Computed values

HSE06 hybrid DFT gives SnIrSe (#14) a calculated E_g of 0.92 eV.
r2SCAN meta-GGA gives a (101)-oriented perovskite calcium metastannate surface a surface energy σ of 1.44 J/m2.
r2SCAN+rVV10 gives Cs3Y3HgCd2Se9 (#63) a net magnetic moment μ of 0.00 μ_B/atom.
r2SCAN meta-GGA gives a dilute V solute in ScZr6N8 (#225) a solution energy of V of -1.81 eV, an enthalpy of solution of V at saturation of -0.08 eV and a V-induced volume change per dopant atom of -3.6 Å^3.
r2SCAN+rVV10 gives the neutral Mn vacancy in alpha-manganous sulfide (#225) (Mn-rich limit) a formation energy E_f of 2.41 eV.
the study of adsorption in HSE06 (starting from r2SCAN's structures) gives a (110)-oriented Li4Ca3P4 surface (#71) an adsorption energy E_ads of CO calculated with the HSE06 hybrid functional of -0.78 eV.
r2SCAN meta-GGA predicts that magnesium orthovanadate (Mg3V2O8) (#12) has a Wulff shape elongation of 1.19, a flatness of the Wulff polyhedron of 1.016, a Wulff area fraction of the main facet family of 34 %, an average surface energy of the equilibrium crystal shape of 0.94 J/m2, a formation energy of a 5 nm nanoparticle of -2.752 eV per atom and a sphericity of the Wulff shape of 0.91.
r2SCAN meta-GGA gives NbMo5 (#65) an E_f of -0.07 eV per atom.
HSE06 hybrid DFT gives Cd3Te2Se (Cc) a calculated E_g of 1.47 eV.
HSE06 hybrid DFT predicts that LaSnSbO6 (#149) has an average volume per atom of 14.2 A^3/atom.
r2SCAN+D4 gives a (10-11)-oriented Sb4TeS2 surface (#166) an electron work function of 4.61 eV.
r2SCAN+rVV10 predicts that a (131)-oriented LiTeBr4 surface (#66) has an electron work function of 5.91 eV.
r2SCAN meta-GGA gives a (001)-oriented Mg2NiGe2 surface (#12) (nonmagnetic calculation) an electron work function of 4.27 eV.
r2SCAN meta-GGA gives Dy5Hg2Sn (#140) a mass per unit volume of 10.10 g/cm^3 and a DOS at E_F of 0.468 per eV per atom.
r2SCAN meta-GGA gives Ba3U2N6 (#139) an E_f of -1.22 eV per atom.
r2SCAN+rVV10 predicts that a (100)-oriented Sn3S4 surface (#12) (remark: perhaps lowered by a distortion) has a surface energy σ of 0.26 J/m2.